Calculations on a Ga atom (neighbours O at 1.84, 1.89, 1.97 and 2.15 Å; H at 1.65 Å; nearest metal In at 3.03 Å; 1.65 Å from the defect) at an O vacancy holding one H (charge -1; as H on metal; the missing O was bonded to 1 In, 1 Ga and 1 Zn; nearest metals Ga at 1.7 Å, Zn at 1.9 Å, Zn at 2.9 Å, In at 3.2 Å and In at 3.6 Å) in low-density non-crystalline InGaZnO₄ (mass density 5.24 g/cm³) with r2SCAN ΔSCF (remark: not checked against measurements; a learned potential made the glass; it may ionize in a larger cell; metals trap two of the electrons, and in HSE06 such forms are almost never as stable as charge +1; without the cell's charged background, about 0.2 eV higher per unit of positive charge) yield a ΔBE(Ga 2p) relative to the Ga mean in the defect-free film of -0.11 eV.
Calculations on a Ga atom (bonded to 3 N at 1.87 to 1.88 Å; 2.4 Å from the defect's centre; 5.7 Å into the GaN from the interface at the Ga face (0001) of GaN) (the higher in binding energy of 2 such) at an N vacancy (charge +3; 5.9 Å into the GaN from the interface at the N face (000-1) of GaN) in a stack of SiO₂ on the polar planes of GaN with HSE06 ΔSCF (remark: atoms' shifts narrowly missed their lab check; one small model of the interface; not converged with the cell's size) yield a Ga 2p core-level shift (CLS) referenced to the same atom in the defect-free cell of 1.86 eV.
With HSE06 ΔSCF on r2SCAN geometries, we obtain for a Ga atom (neighbours O at 1.86, 1.86 and 1.88 Å; H at 1.60 Å; nearest metal Ga at 3.02 Å; 1.6 Å from the defect) at an O vacancy holding two H (charge 0; as two H on metals; the missing O was bonded to 3 Ga; nearest metals Ga at 1.8 Å, Ga at 2.0 Å, Ga at 2.4 Å, Ga at 2.8 Å and Zn at 3.2 Å) in amorphous In-Ga-Zn oxide (In:Ga:Zn = 1:4:1) (remark: not checked against measurements; a learned potential made the glass) a ΔBE(Ga 2p) relative to the Ga mean in the defect-free film of -0.01 eV.
Calculations on a Ga atom (neighbours O at 1.79, 1.80, 1.85 and 1.89 Å; nearest metal Ga at 2.90 Å; 2.4 Å from the defect) at interstitial H (charge +1; as a hydroxyl; nearest metals Ga at 2.4 Å, In at 2.6 Å, In at 2.7 Å, In at 2.9 Å and In at 3.0 Å) in amorphous In-Ga-Zn oxide (In:Ga:Zn = 1:2:1) with r2SCAN ΔSCF (remark: not checked against measurements; a learned potential made the glass; without the cell's charged background, about 0.2 eV higher per unit of positive charge) yield a ΔBE(Ga 2p) relative to the Ga mean in the defect-free film of 0.07 eV.
Calculations on a Ga atom (neighbours O at 1.90, 1.96, 1.98, 2.05, 2.09 and 2.11 Å; nearest metal In at 3.01 Å) in amorphous multicomponent oxide with In, Ga and Zn cations in a mole ratio of 4:1:1 (non-defective cell, melt-quench realization 3) with LAK ΔSCF on r2SCAN geometries (remark: not checked against measurements; a learned potential made the glass) yield a ΔBE(Ga 2p) relative to the Ga mean in the defect-free film of -0.08 eV.
Calculations on a Ga atom (bonded to 6 O at 1.94 to 2.06 Å; 7.0 Å into the β-Ga2O3 from the interface) in a stack of amorphous SiO2 on β-Ga2O3(-201) with HSE06 ΔSCF (remark: atoms' shifts narrowly missed their lab check; one small model of the interface) yield a shift in the gallium 2p binding energy from its average in the interior of the beta-Ga₂O₃ of 0.01 eV.
With PBEsol ΔSCF on HSE06 geometries, we obtain for a Ga atom (bonded to 3 O at 1.78 to 1.81 Å and 1 F at 1.95 Å; bonded to the added F; 0.5 Å into the β-Ga2O3 from the interface) at an O vacancy with added F (charge +1; 1.1 Å into the β-Ga2O3 from the interface) in a stack of amorphous Al2O3 on β-Ga2O3(-201) (remark: atoms' shifts narrowly missed their lab check; one small model of the interface; the glass has partly ordered) a Ga 2p core-level shift (CLS) referenced to the same atom in the defect-free cell of 0.96 eV, an initial-state term of ΔEB(Ga 2p) relative to the same atom in the defect-free model of 0.92 eV and a final-state contribution to the Ga 2p core-level shift relative to the same atom without the defect of 0.04 eV.
With HSE06 ΔSCF on r2SCAN geometries, we obtain for a Ga atom (neighbours O at 1.80, 1.81 and 1.81 Å; H at 1.72 Å; nearest metal Zn at 2.97 Å; 1.72 Å from the defect) at an O vacancy holding one H (charge -1; as H on metal; the missing O was bonded to 2 In, 1 Ga and 1 Zn; nearest metals Ga at 1.8 Å, In at 1.9 Å, Zn at 2.6 Å, In at 3.0 Å and Ga at 3.6 Å) in amorphous multicomponent oxide with In, Ga and Zn cations in a mole ratio of 1:3:2 (remark: not checked against measurements; a learned potential made the glass; it may ionize in a larger cell; metals trap two of the electrons, and in HSE06 such forms are almost never as stable as charge +1; without the cell's charged background, about 0.2 eV higher per unit of positive charge) a ΔBE(Ga 2p) relative to the Ga mean in the defect-free film of 0.13 eV.